Calculated properties

Calculations on a Pt-for-In substitution in chalcopyrite AgInTe$_2$ (substituted fraction x = 1/8) with PET-OMAD-S (machine-learned potential) yield a substitution energy of 1.64 eV.

Calculations on a Ca-for-Hg substitution in HgTe in P3$_2$21 (substituted fraction x = 1/12) with GGA-PBEsol yield a substitution energy of -2.38 eV.

Calculations on a Sc-for-Hf substitution in La$_2$Hf$_3$O$_9$ in I23 (substituted fraction x = 1/6) with vdW-DF-cx (remark: doubtful: it includes the strain energy of another functional's geometry) yield a substitution energy of 2.41 eV.

With optPBE-vdW, we obtain for a Sb-for-Se substitution in Ba$_2$Ag$_2$NiO$_2$Se$_2$ in I4/mmm (substituted fraction x = 1/8) (remark: doubtful: it includes the strain energy of another functional's geometry) a substitution energy of 1.56 eV.

With GGA-PBEsol, we obtain for a N-for-O substitution (6-fold site) in RbSr$_2$BiO$_5$ in Immm (substituted fraction x = 1/20) a substitution energy of 5.06 eV.

Calculations on a Cd-for-Al substitution in Pt$_2$CuAl in P4/mmm (substituted fraction x = 1/8) with BEEF-vdW yield a substitution energy of 1.79 eV.

Calculations on Cd substituting for Ge in kesterite Cu2ZnGeS4 in I-4 (1 in 4) with MACE-MPA-0 (machine-learned potential) yield a substitution energy of 0.43 eV.

With r²SCAN+rVV10+SOC, we obtain for a Hf-for-Ca substitution (site 2 of 3) in Ca$_5$AuSi$_2$ in Fmmm (substituted fraction x = 1/20) (remark: doubtful: it includes the strain energy of another functional's geometry) a substitution energy of 0.81 eV.

With rVV10, we obtain for a Se-for-Br substitution (site 1 of 3) in ZrIBr$_2$ in Amm2 (substituted fraction x = 1/16) a substitution energy of 0.39 eV.

With HSE, we obtain for an Ir-for-W substitution in C40 WSi$_2$ (substituted fraction x = 1/9) (remark: doubtful: it includes the strain energy of another functional's geometry) a substitution energy of 1.62 eV.

Calculations on an Ag-for-Pd substitution in ZrPd$_2$O$_6$ in P-31m (substituted fraction x = 1/6) with mBEEF (remark: doubtful: it includes the strain energy of another functional's geometry) yield a substitution energy of 3.00 eV.

With DFT-LDA, we obtain for Ge substituting for Ga in MgGa2SiN4 in I-42m (1 in 10) (remark: doubtful: it includes the strain energy of another functional's geometry) a substitution energy of 2.68 eV.

With HSE, we obtain for Ir substituting for Ru in MoRu4Al3 in I4/mmm (1 in 16) a substitution energy of -0.68 eV.

With GGA-PBEsol, we obtain for a Ga-for-Ge substitution in kesterite Ag$_2$ZnGeSe$_4$ (substituted fraction x = 1/5) a substitution energy of -0.42 eV.

Calculations on a P-for-S substitution (3-fold site) in marrite (AgPbAsS$_3$) (substituted fraction x = 1/12) with SevenNet-l3i5 (machine-learned potential) yield a substitution energy of 0.82 eV.

With HSE, we obtain for a C-for-B substitution in Sc$_3$TlB in R-3m (substituted fraction x = 1/7) (remark: doubtful: it includes the strain energy of another functional's geometry) a substitution energy of -1.53 eV.

Calculations on a Zn-for-Cu substitution (next to 4 Al, 4 Cu and 3 Ir) in Ir$_3$Cu$_4$Al$_3$ in P-1 (substituted fraction x = 1/12) with r²SCAN yield a substitution energy of -0.13 eV.

With HSE, we obtain for a Rb-for-Sr substitution in Sr$_2$TiTaO$_6$ in Fm-3m (substituted fraction x = 1/8) (remark: doubtful: it includes the strain energy of another functional's geometry) a substitution energy of 1.38 eV.

With HSE, we obtain for Mn substituting for Ir (site 1 of 2) in Ti6Ir7Al16 in Fm-3m (1 in 7) a substitution energy of 3.38 eV.

With OFR2, we obtain for a Ga-for-Al substitution in Sc$_6$Al$_2$N in Fm-3m (substituted fraction x = 1/8) (remark: doubtful: it includes the strain energy of another functional's geometry) a substitution energy of -0.29 eV.

Calculations on a Zn-for-Ga substitution (next to 3 P and 1 Sb) in Ga$_2$Al$_2$P$_3$Sb in Pm (substituted fraction x = 1/8) with PBEsol+D3(BJ) (remark: doubtful: it includes the strain energy of another functional's geometry) yield a substitution energy of 0.89 eV.

Calculations on a F-for-O substitution (site 2 of 2) in NaHgPO$_4$ in Cmcm (substituted fraction x = 1/16) with HSE (remark: doubtful: it includes the strain energy of another functional's geometry) yield a substitution energy of 0.39 eV.

With GGA-PBEsol, we obtain for a Pb-for-Ni substitution in L12 Ni$_3$Fe (substituted fraction x = 1/24) a substitution energy of 2.19 eV.

With r²SCAN+rVV10, we obtain for a P-for-O substitution in Sn$_2$CN$_2$O in Pccn (substituted fraction x = 1/8) (remark: doubtful: it includes the strain energy of another functional's geometry) a substitution energy of 5.46 eV.

With r²SCAN+rVV10, we obtain for a Hf-for-Mo substitution in Nb$_2$TiMoC$_4$ in I-4m2 (substituted fraction x = 1/4) a substitution energy of -2.50 eV.

With r²SCAN, we obtain for a Sb-for-Ge substitution (site 3 of 6) in Sn$_2$SiGe$_3$ in P1 (substituted fraction x = 1/12) (remark: doubtful) a substitution energy of 0.52 eV.

Calculations on Tl substituting for In (site 2 of 2) in KInBr3 in P-3 (1 in 8) with HSE yield a substitution energy of 0.88 eV.

With r²SCAN+rVV10, we obtain for W substituting for Sn (next to 6 Te) in ZrSnS2Te2 in P3m1 (1 in 8) a substitution energy of 0.93 eV.

With HSE, we obtain for Cd substituting for Y (site 2 of 2) in YSi3 in I4/mmm (1 in 8) (remark: doubtful) a substitution energy of 3.44 eV.

With GGA-PBEsol, we obtain for an Al-for-As substitution (8-fold site) in NbAs$_2$ in C2/m (substituted fraction x = 1/24) (remark: doubtful) a substitution energy of 1.64 eV.

Calculations on an O-for-S substitution (site 2 of 3) in In$_6$TeS$_3$Se$_2$ in P3m1 (substituted fraction x = 1/9) with HSE06+D3(BJ) (remark: doubtful: it includes the strain energy of another functional's geometry) yield a substitution energy of -0.45 eV.

With AM05, we obtain for Cu substituting for Co in Ca2CoC2N2 in C2/c (1 in 4) (remark: doubtful: it includes the strain energy of another functional's geometry) a substitution energy of 1.81 eV.